DFT results

Task: estimate the LC-ωPBE-D3(BJ)/SMD//B3LYP-D4 result for the breaking of the germanium-germanium bond in GeH2(GeH3)-GeH3 (a molecular model of germanium) by the NH2O⁻ ion in water (microsolvated by 3 additional H2O, c(etchant) = 1 mol/L, direct path without an adduct) (remark: this method missed its lab check; ωB97M-V's barriers for Ge and SiGe are far above those from measured etch rates).
Answer: Δ‡G at 25 °C (greatest increase from the reactants or any preceding local minimum) 127.8 kJ mol⁻¹ and common logarithm of the transition-state theory (TST) rate per bond per second in 1 molar etchant at 25 °C -9.6

Task: estimate the transition-state theory on HSE06-D3(BJ)//r2SCAN+rVV10 result for the ligand transfer O* + NbF5 → O-NbF4* + F*, which hands F to a top Mo atom (originally bonded to 6 O) on MoO3(010) (α phase, bare surface) (surface unit cell of 1.29 nm²) (remark: not checked against measurements; a higher saddle may lie on the way; a lower path may exist; the slab may be too thin).
Answer: log10 of the reaction rate per free site (s⁻¹) from the gas at 1 Torr and 150 °C -7.9, log10 of the reaction rate per free site (s⁻¹) from the gas at 1 Torr and 250 °C -6.4, log10 of the reaction rate per free site (s⁻¹) from the gas at 1 Torr and 350 °C -5.4, log10 k (k in s⁻¹) at 150 °C, starting from the adsorbed state -2.4, log10 k (k in s⁻¹) at 250 °C, starting from the adsorbed state 0.3 and log10 k (k in s⁻¹) at 350 °C, starting from the adsorbed state 2.1

Task: estimate the scalar-relativistic r2SCAN result for the isolated neutral H–He diatomic system (lowest-energy state found, μ > 0 for He(δ+) polarity).
Answer: electric dipole moment at an internuclear distance of 2 Å 0.13 D and electric dipole moment at an internuclear distance of 2.2 Å 0.08 D

Q: What does ωB97M-V//ωB97X-D3(BJ) give for gaseous RuH2(CO)⁻ (anion of: carbonyldihydridoruthenium)?
A: The spin multiplicity of the lowest electronic state is 2.

Q: What does scalar-relativistic LDA give for the isolated neutral S–W diatomic system (pair energy minus the sum of the isolated-atom energies, lowest state found) (remark: not checked against measurements; lacks spin-orbit coupling, which matters here)?
A: The E_int at R = 0.9 Å is 194.7 eV, the E_int at R = 1 Å is 120.0 eV, the E_int at R = 1.1 Å is 75.28 eV, the E_int at R = 1.2 Å is 46.97 eV, the E_int at R = 1.3 Å is 27.35 eV and the E_int at R = 1.4 Å is 14.44 eV.

Task: estimate the scalar-relativistic r2SCAN result for the isolated neutral Li–K diatomic system (putative electronic ground state).
Answer: splitting between the two lowest-energy electron configurations found (R = 0.35 Å) 0.27 eV, splitting between the two lowest-energy electron configurations found (R = 0.4 Å) 0.16 eV, splitting between the two lowest-energy electron configurations found (R = 0.45 Å) 0.21 eV, splitting between the two lowest-energy electron configurations found (R = 0.5 Å) 0.43 eV, splitting between the two lowest-energy electron configurations found (R = 0.6 Å) 0.85 eV and splitting between the two lowest-energy electron configurations found (R = 0.7 Å) 0.20 eV

Task: estimate the HSE06 on r2SCAN+rVV10 geometries result for polar orthorhombic (Pca21) ZrO2 with Mg on 3.12% of the cation sites and compensating vacancies on 1.56% of the O sites ((001) film with εxx = εyy = +1% in the film plane, one Zr31MgO63 SQS supercell, homogeneous reversal via space group Pbcm, O atoms traversing the cation planes).
Answer: calculated energy band gap (at the transition state) 4.80 eV

Q: What does HSE06+D3(BJ)//r2SCAN+rVV10 give for a 6-atom Mo cluster on a free monolayer of MoS2, with one top S in 16 missing (unreacted with the surface) (remark: the same calculation in r2SCAN+rVV10 missed its lab check; the program warned about an electronic state; the flat form isn't level)?
A: The energy of the heaped or upright form less the flat-lying form is -0.12 eV.

Q: What does HSE06-D3(BJ)//r2SCAN+rVV10 give for the reaction O-H* + SiH3(NiPr2) → O-SiH3* + HNiPr2 (first ligand exchange) on amorphous InGaZnO4 with an areal OH density of 6.9 groups/nm² (surface cell area 1.16 nm²) (remark: not checked against measurements; one patch of a glass that a learned potential made; the by-product is still bonded)?
A: The energy change from separated reactants to products still adsorbed on the surface is -1.25 eV and the desorption energy of the gas-phase product is 0.47 eV.

Task: estimate the RPBE result for interfacial Ag at coincident Cu(001)/TiN(001) (A = 0.83 nm² per solute, coincidence lattice of 13:9 surface meshes, azimuthal rotation 33.7°, TiN strained by 1.5% and 1.5%) (remark: the same calculation in r2SCAN missed its lab check; an idealized interface, with no sites tried inside the TiN).
Answer: Rice-Wang ΔW_sep per solute, solute retained on the cleaved Cu surface (< 0 embrittling) -0.35 eV

Task: estimate the r2SCAN+rVV10 result for H2S/wz-ZnO(10-10), hydroxylated (terminal OH: 3.0 nm⁻², bridging OH: 3.0 nm⁻², H2O: 3.0 nm⁻²) (non-dissociative adsorption, θ = 0.75 nm⁻²) (remark: at best metastable, as a reacted form is lower in r2SCAN+rVV10).
Answer: d_min(H···O) for S-H···O hydrogen bonds donated by the adsorbate 2.24 Å and largest change in S–H bond distance upon adsorption 0.010 Å

Task: estimate the rev-vdW-DF2 result for H2O on clean RuO2(110) (non-dissociative adsorption, θ = 0.85 nm⁻²).
Answer: shortest O_ads–Ru_surf bond distance 2.16 Å

Q: What does RPBE//r2SCAN+rVV10 give for the etch reaction SrF2(s) + 2 H2(g) → SrH2(g) + 2 HF(g) of SrF2 in its bulk form (Fm-3m) (remark: only r2SCAN+rVV10 has a lab check's verdict)?
A: The overall reaction energy per atom removed is 7.72 eV.

Q: What does DFT-r2SCAN give for interstitial Cl in Ta2N (P-31m) (another low site, Cl next to 6 Ta and 8 N, 2.16 Å from the nearest ideal Ta site)?
A: The d_min(Cl-Ta) is 2.44 Å and the d_min(Cl-N) is 2.63 Å.

Task: estimate the DFT-r2SCAN result for a Zn atom (bonded to 5 O at 1.98 to 2.24 Å) in a-In-Zn-O (cation ratio In:Zn = 5:1) (undefected host, quenched structure no. 1) (remark: such values missed their lab check; a learned potential made the glass).
Answer: zinc-67 quadrupolar coupling C_Q -18.5 MHz and electric field gradient asymmetry parameter 0.55

Q: What does r2SCAN-D4/SMD//B3LYP-D4 with no outer waters give for the aqueous conversion of [In(C3H7NO2)(OH)(H2O)4]²⁺ (octahedral, singlet, ligand bound by 1 carboxyl O, protonated at amine N) to [In(C3H7NO2)(OH)(H2O)3]²⁺ (octahedral, singlet, ligand bound by 2 carboxyl O, protonated at amine N) (balanced by liquid water; ligand, in any protonation state: β-alaninate) (remark: not checked against measurements)?
A: The change in standard Gibbs free energy at 25 °C is 5.9 kJ mol⁻¹.

Task: estimate the HSE06 ΔSCF on r2SCAN geometries result for B replacing Si (B_Si) in sinoite (disilicon dinitride oxide) (charge -1, atom: O with 1 B at 1.48 Å and 1 Si at 1.60 Å, 1.5 Å from the defect) (remark: such values missed their lab check).
Answer: O 1s core-electron binding energy shift (ΔCEBE) relative to the pristine lattice -1.57 eV

Q: What does DFT-r2SCAN give for an O atom (bonded to 2 In and 1 Ga; 2.71 Å from the defect) at interstitial H (charge -1; as H on metal; nearest metals In at 1.8 Å, In at 2.1 Å, Ga at 3.3 Å, Zn at 3.4 Å and In at 3.6 Å) in amorphous In-Ga-Zn oxide (In:Ga:Zn = 2:2:1) (remark: not checked against measurements; a learned potential made the glass; usually not the lowest form at this charge; without the cell's charged background, about 0.2 eV higher per unit of positive charge; with the core hole its sign may differ)?
A: The initial-state O 1s core-level shift (CLS) from the mean O binding energy in the defect-free film is 0.07 eV and the ΔEB(O 1s, initial state) with respect to the same site in the defect-free cell is -0.22 eV.

Q: What does r2SCAN ΔSCF on r2SCAN+rVV10 geometries give for a C atom (bonded to 2 O and C, and to Al of the surface) of intact adsorbed acetic acid on pristine Al(111) (surface concentration Γ = 0.91 nm⁻²) (remark: not checked against measurements)?
A: The C 1s core-level shift (CLS) referenced to C with 2 O and one C as neighbors in the free AcOH molecule, with the surface's pre-adsorption work function added is -4.66 eV, the C 1s BE shift due to initial-state effects (reference: C attached to 2 O and one other C in an isolated AcOH molecule, after addition of the work function of the surface without adsorbate) is -0.79 eV and the final-state relaxation component of the C 1s chemical shift referenced to C bonded to 2 O and C in the free AcOH molecule after adding the work function of the surface without the adsorbate is -3.87 eV.

Task: estimate the ωB97M-V//ωB97X-D3(BJ) result for the gas-phase dissociation In(PH3)⁺ → In⁺ + PH3 (remark: not checked against measurements).
Answer: energy change on dissociation at 0 K 0.61 eV

Task: estimate the optB88-vdW//r2SCAN+rVV10 result for the reaction MoCl5 → MoCl4* + Cl* at a full inhibitor layer of acetylacetone (enol) (bound by Hacac → C5H7O2* + ½ H2; 2.5 per nm²) on bare Ru(0001) surface (1.57 nm² surface unit cell) (remark: not checked against measurements; from a constrained structure, not a true saddle; its electronic state is in doubt; the inhibitors move aside, over an unknown barrier; the top may be a constrained point on the way into the layer).
Answer: ΔE‡ relative to the separated reactants -1.05 eV and TS energy on the inhibited surface relative to that on the uninhibited surface, each at its best site 3.90 eV

Task: estimate the transition-state theory on CCSD(T)//PBE0-D3(BJ) result for the gas-phase reaction BBr3 + NH3 → BBr2(NH2) + HBr (remark: not checked against measurements; the barrier from the reactants' complex may be much higher).
Answer: base-10 logarithm of the per-molecule reaction rate in s⁻¹ at 200 °C and p(co-reactant) = 100 Pa 1.7, base-10 logarithm of the per-molecule reaction rate in s⁻¹ at 300 °C and p(co-reactant) = 100 Pa 1.8 and base-10 logarithm of the per-molecule reaction rate in s⁻¹ at 400 °C and p(co-reactant) = 100 Pa 1.9

Q: What does B2GP-PLYP-D3(BJ)//ωB97X-D3(BJ) give for the gas-phase ion-pair formation e⁻ + ScCl3(SMe2) → ScCl2(SMe2)⁺ + Cl⁻ + e⁻ (remark: not checked against measurements)?
A: The minimum energy thermochemically required for the reaction at 0 K is 7.86 eV.

Q: What does HSE06 ΔSCF on r2SCAN+rVV10 geometries give for an S atom (in C2H5S; bonded to C, and to 2 Hf of the surface) of the adsorbed product of the step OH* + EtSH → SEt* + H2O on HfO2(-111) (monoclinic, hydroxylated, 2.3 terminal OH nm⁻² + 2.3 bridging OH nm⁻²) (surface concentration Γ = 0.76 nm⁻²) (remark: not checked against measurements; the product may have lower forms)?
A: The shift in sulfur 2p3/2 binding energy from that of sulfur bonded to hydrogen and carbon in ethanethiol vapour is -2.58 eV.

Task: estimate the DFT (LDA) result for a parallel SnSe2-on-ZrSe2 heterobilayer sliding from the AbC AbC to the AbC BcA configuration (stacking listed bottom to top, anions in uppercase, layers strained to a common in-plane lattice constant) (remark: not checked against measurements).
Answer: lattice parameter 3.740 Å, change in the electrostatic potential rise from the vacuum below to the vacuum above -75.8 mV, 2D ferroelectric polarization (half the magnitude of the out-of-plane dipole change per area on switching) 0.336 pC/m, sliding barrier (out of AbC AbC stacking) 36.35 meV per unit cell, sliding barrier per area (out of AbC AbC stacking) 3.000 meV/Å² and sliding barrier (out of AbC BcA stacking) 3.70 meV per unit cell

Task: estimate the DFT-HSE06 result for O_i defect in amorphous In-Ga oxide, cation ratio In:Ga = 3:1 (site where the 0 charge state forms a peroxide anion, each O coordinated to two In, at 2.12 and 2.24 Å for one O and 2.20 and 2.28 Å for the other) (remark: a learned potential made the glass; not checked against measurements, and a related check on crystals missed; a single hole may be bound too weakly; one site in one model).
Answer: effective Hubbard correlation energy U of the defect -0.76 eV

Q: What does LAK give for Zr9Pt11 (I4/m, No. 87) (r2SCAN-relaxed structure)?
A: The average carrier speed at the Fermi level is 2.99 ×10⁵ m/s.

Q: What does r2SCAN with a full core hole give for an O atom (neighbours Ga at 1.97 Å (which has 4 O), In at 2.19 Å (5 O), In at 2.24 Å (6 O), In at 2.34 Å (6 O)) in amorphous In-Ga-Zn-O (In:Ga:Zn = 2:1:1) (defect-free, melt-quenched sample 2, broadened by 1 eV, energy scale aligned to the experimental peak of ZnO) (remark: not checked against measurements; a learned potential made the glass)?
A: The X-ray absorption cross-section σ at O K-edge peak 1 of 3 is 1.04 Mb, the O K-edge XAS peak cross-section (peak 2 of 3) is 1.03 Mb and the O K-edge XANES intensity at the top of peak 3 of 3 (as a cross section) is 0.43 Mb.

Task: estimate the ωB97M-V//ωB97X-D3(BJ) result for gaseous CH3CHNNNHCH(CH3)2 (remark: not checked against measurements).
Answer: electron affinity (adiabatic) 0.63 eV

Task: estimate the DFT (LDA) result for t-ZrO2 (space group P42/nmc) co-doped with 6.25% Al and 3.12% Ce on cation sites plus 1.56% compensating V_O per O site (cell and ions relaxed to zero stress, single Zr29Al2CeO63 SQS cell) (remark: not checked against measurements).
Answer: shortest axis of the pseudocubic unit cell 5.047 Å, intermediate edge length of the pseudocubic cell 5.047 Å and longest pseudocubic lattice constant 5.071 Å

Task: estimate the scalar-relativistic r2SCAN result for the isolated neutral In–Xe diatomic system (lowest-energy state found, zero impact parameter, as a function of c.m. collision energy) (remark: not checked against measurements).
Answer: apsis of the collision at 1000 eV 0.738 Å and apsis of the collision at 3000 eV 0.531 Å

Task: estimate the r2SCAN-D4//ωB97X-D3(BJ) result for the gas-phase dissociative ionization e⁻ + InMe(CF3) → In(CF3)⁺ + CH3 + 2 e⁻ (remark: not checked against measurements).
Answer: minimum energy thermochemically required for the reaction at 0 K 8.86 eV